{"compound": "VHfO4 (001)", "space_group": "No. 14", "system": "4.9-Å-thick slab", "method": "HSE06", "largest spin moment on one atom [μB]": 0.760}
{"compound": "YZrCu2Ga2", "space_group": "P-6m2", "system": "(11-20) surface, 6.4 Å film", "method": "vdW-DF2", "density of states within about 0.2 eV of the Fermi level [states/eV per atom]": 0.998}
{"compound": "rhodium trifluoride", "space_group": "No. 227", "system": "O substituting for F, doped with 8.33% oxygen", "method": "PBEsol", "theoretical widest gap near the Fermi level [eV]": 0.364, "theoretical gap between filled and empty levels [eV]": 0.364}
{"compound": "hexagonal triuranium octoxide", "method": "LDA+U", "largest spin moment on one atom [μB]": 0.604}
{"compound": "ordered ScSbSe1.5Te1.5", "space_group": "No. 8", "method": "vdW-DF3-opt1", "hole mass (harmonic mean over directions) [m_e]": 0.242}
{"compound": "LiInSi2O6", "space_group": "C2/c", "system": "(001) surface, 7.6 Å film", "method": "vdW-DF-C09", "ionization potential [eV]": 6.02}
{"compound": "TiMnAgS4", "space_group": "No. 74", "system": "In substituting for Ti, 1 of 4 replaced", "method": "r2SCAN", "density of states within about 0.4 eV of the Fermi level [states/eV per atom]": 0.310, "net spin moment of the cell [μB]": 0.021, "largest spin moment on one atom [μB]": 3.454}
{"compound": "Rh2LaB2N", "space_group": "No. 139", "system": "O substituting for N, 1 of 5 replaced", "method": "HISS", "density of states within about 0.4 eV of the Fermi level [states/eV per atom]": 0.115}
{"compound": "MgCa5", "space_group": "No. 123", "system": "neutral Mg monovacancy, calculated in a cell of 24 atoms", "method": "TM", "density of states within about 0.4 eV of the Fermi level [states/eV per atom]": 1.120}
{"compound": "SnTiSSe3", "space_group": "No. 6", "system": "two-dimensional structure, 2 monolayers", "method": "r2SCAN+D3(BJ)", "work function [eV]": 6.03}
{"compound": "silicon diselenide", "space_group": "No. 14", "system": "Ir substituting for Si (site 2 of 2), 1 of 8 replaced", "method": "BEEF-vdW", "theoretical gap between filled and empty levels [eV]": 0.088}
{"compound": "ZnPbTe2", "space_group": "No. 156", "system": "two-dimensional structure, 2 monolayers", "method": "LDA", "theoretical smallest direct gap [eV]": 0.948}
{"compound": "ordered HfSe1.2Te0.8", "system": "Bi substituting for Te (site 3 of 4) in a sheet, 1 of 8 replaced", "method": "r2SCAN", "remark": "doubtful", "work function [eV]": 5.28}
{"compound": "Mg3BN3", "space_group": "P63/mmc", "system": "Mn substituting for B, 1 in 6", "method": "r2SCAN+rVV10", "net spin moment of the cell [μB]": 4, "largest spin moment on one atom [μB]": 3.136}
{"compound": "ScTeSe", "space_group": "Cmcm", "system": "(010) surface, 14.5 Å film", "method": "r2SCAN+rVV10", "theoretical band gap [eV]": 0.00}
{"compound": "Pd6ZrSc", "space_group": "No. 123", "system": "Hf substituting for Zr, 1 of 4 replaced", "method": "PBEsol", "substitution energy [eV]": -0.19}
{"compound": "Au5Rb7O2", "space_group": "No. 71", "system": "neutral Au monovacancy (10-fold site), supercell size: 28 atoms, reference: pure elements", "method": "GAM", "remark": "doubtful: it includes the strain energy of another functional's geometry", "formation energy [eV]": 1.90}
{"compound": "VCsSe2 (001)", "space_group": "No. 15", "system": "8.0-Å-thick slab", "method": "LDA", "largest spin moment on one atom [μB]": 2.327}
{"compound": "Zr2Ru3PdSi3", "space_group": "Amm2", "method": "r2SCAN+D3(BJ)", "formation energy [eV per atom]": -0.83}
{"compound": "InPdPtLa (10-10)", "space_group": "No. 186", "system": "12.0-Å-thick slab", "method": "r2SCAN+SOC", "density of states within about 0.2 eV of the Fermi level [states/eV per atom]": 0.574}
{"compound": "BiSb2Te4", "space_group": "R-3m", "system": "neutral Sb-on-Te antisite (3-fold site), 28-atom cell, from the pure elements", "method": "r2SCAN+D3(BJ)", "formation energy [eV]": -0.08}
{"compound": "Ni3Mg", "space_group": "No. 115", "system": "neutral Ni monovacancy (12-fold site), calculated in a cell of 24 atoms", "method": "r2SCAN", "density of states within about 0.4 eV of the Fermi level [states/eV per atom]": 1.142}
{"compound": "cesium tetrafluoroaurate", "space_group": "No. 12", "system": "Pt substituting for Au (site 2 of 2), 1 of 4 replaced", "method": "HSE06", "theoretical gap between filled and empty levels [eV]": 2.098, "net spin moment of the cell [μB]": 1, "largest spin moment on one atom [μB]": 0.735}
{"compound": "Bi2CaO6", "space_group": "No. 162", "system": "neutral Bi monovacancy, supercell size: 27 atoms, reference: pure elements", "method": "MS-B86bl", "remark": "doubtful: it includes the strain energy of another functional's geometry", "formation energy [eV]": 6.16}
{"compound": "SnAg3", "system": "(0001) thin film, approximately 7 Å thick, with Bi on the outermost Sn sites", "method": "PBEsol", "remark": "doubtful", "work function [eV]": 4.35}
{"compound": "In2Ba3O6", "space_group": "No. 139", "system": "Sr substituting for Ba (22-fold site), 1 of 9 replaced", "method": "r2SCAN", "lattice constant a [Å]": 4.195, "lattice constant c [Å]": 21.56, "mean distance from the doped site to its nearest neighbour [Å]": 2.465, "change in volume per atom [%]": -0.811}
{"compound": "Cd2MgS2Se (100)", "space_group": "No. 44", "system": "8.3-Å-thick slab", "method": "PBEsol+D3", "remark": "doubtful: it includes the strain energy of another functional's geometry", "surface energy [J/m²]": 0.67}
{"compound": "Ba2TbSbO6", "space_group": "Fm-3m", "system": "In substituting for Tb, 1 in 4", "method": "HSE06", "remark": "doubtful", "theoretical widest gap near the Fermi level [eV]": 3.199}
{"compound": "lanthanum dititanate", "system": "(110) thin film, slab thickness of about 12 Å, indexed in the ordered cell, O atoms nearest the surface replaced with S", "method": "LDA+SOC", "ionization potential [eV]": 6.44}
{"compound": "rock-salt NaCl", "space_group": "Fm-3m", "system": "(001) surface, 14.0 Å film", "method": "PBEsol+D3(BJ)", "electron affinity [eV]": 1.55, "experimental value": "NaCl (rock salt, Fm-3m): electron affinity 0.5 eV (single crystal, from lowering of Na work function at Na colloids in NaCl, photoconductivity versus photoemission threshold)"}
{"compound": "Al4GeSiO10", "space_group": "Amm2", "system": "neutral O vacancy (site 1 of 6), 48-atom cell", "method": "GW (G0W0@r2SCAN)", "theoretical widest gap near the Fermi level [eV]": 5.109, "theoretical gap between filled and empty levels [eV]": 5.109}
{"compound": "Cr2Rh5", "space_group": "C2/c", "system": "(001) surface, 16.9 Å film", "method": "r2SCAN", "remark": "doubtful", "mean distance to the nearest neighbour [Å]": 2.567, "distance between the film's outermost nuclei [Å]": 16.65, "shortest distance between two atoms [Å]": 2.477}